Computed values

PBEsol gives Mg2Zn3Se3S2 (Cm) a calculated energy gap of 1.9 eV. LDA gives Cu2CdSnS2Se2 (C2) (under biaxial strain of +1.5% in the (001) plane) a ΔE vs. the undeformed cell of 2.603 meV atom⁻¹ and a mean in-plane stress σ_∥ (positive = tensile) of 1.318 GPa.